DFT results

When Hf(Y)-Hᵢ in cubic Y₂O₃ in Ia3̄, no. 206 (charge +1, spin 1/2, on the Y site with 6 O at a mean 2.28 Å, about C1 symmetry, nucleus: Y with 6 O at 2.26 to 2.33 Å and 1 H at 2.41 Å, 2.41 Å from the atom with the most spin) is calculated with PBEsol on HSE06 geometries (remark: this charge is never the stable one; the isotropic part lacks core polarization), the ⁸⁹Y Fermi contact coupling a_iso is 6.12 MHz and the A_dip(⁸⁹Y) (A∥ = A_iso + 2A_dip) is -0.15 MHz. When P(Si)-Y(Zr) in tetragonal ZrSiO₄ in I4₁/amd, no. 141 (charge +1, spin 1/2, about Cs symmetry, nucleus: Y with 8 O at 2.20 to 2.50 Å, part of the defect, 2.5 Å from the atom with the most spin) is calculated with DD-PBE0 on HSE06 geometries (remark: the isotropic part lacks core polarization), the ⁸⁹Y Fermi contact coupling a_iso is 2.53 MHz and the A_dip(⁸⁹Y) (A∥ = A_iso + 2A_dip) is 0.04 MHz.